First-principles data

Y3N2Cl (space group #194); r²SCAN; D_calc: 5.37 g/cc; ΔE vs. competing phases: 85 meV atom⁻¹; E_coh per atom: 5.71 eV per atom; density of states at the Fermi energy: 0.28 per eV per atom
BaHgBi (space group P3m1); r²SCAN; net spin moment: 0.00 μB per atom
ZnAl2GeSb4 (space group I-42m); r²SCAN; D_calc: 4.86 g/cc; ΔE vs. competing phases: 18 meV atom⁻¹; E_coh per atom: 2.99 eV per atom
MnGeO4 (space group #31); HSEsol; largest atomic magnetic moment: 2.52 μ_B; saturation magnetisation μ_0M_s: 0.00 T; energy of the lowest non-ferromagnetic order relative to the ferromagnetic state: -19 meV per magnetic atom
HfCoSn (space group #189); r2SCAN+DMFT at 600 K with a fixed double counting, paramagnetic, with an assumed rate for phonons (remark: with mostly assumed scattering); DMFT-calculated specific electrical resistance at 600 K: 119 μΩ-cm; DMFT Seebeck coefficient at 600 K: 11 uV/K
Cr3Re2C4 (space group R3m); PBEsol; atomic volume: 9.2 Å^3/atom
NaAgIn2Se4 (space group P2/m); HSE06; computed bandgap: 0.53 eV
Ga3Mo2S7 (space group #174), temperature: 300; r2SCAN+rVV10; c-axis κ_lat at 300 K from first-principles Boltzmann transport (r²SCAN): 1.54 W/m-K